First-principles data

adsorbate-free Cu(111) against model SiOCH (methylated a-SiO2, 2.8 Si-bound CH3 and 1.4 OH per square nanometre), initial uptake of RuO4 after the inhibitor butanoic acid (100 Pa; a full layer wherever it stays), precursor partial pressure 10 Pa by transition-state theory on rev-vdW-DF2//r2SCAN+rVV10 (no better than guessing on published processes) (remark: this method missed its lab check on sticking probabilities; first steps on ideal surfaces, not a film's selectivity; one patch of a glass that a learned potential made; the limits are for a further step that takes 1 s or no time; the slab may have a lower form; this approach missed its lab check on selectivity; uptake on Cu(111) is rough; uptake on SiOCH may be too low) → lower bound on the uptake rate on Cu(111) relative to that on SiOCH at 250 °C, as log10 -1.1, lower bound on the uptake rate on Cu(111) relative to that on SiOCH at 350 °C, as log10 8.5, upper limit of the common logarithm of the uptake rate on Cu(111) divided by that on SiOCH, 250 °C 0.6, upper limit of the common logarithm of the uptake rate on Cu(111) divided by that on SiOCH, 350 °C 12.0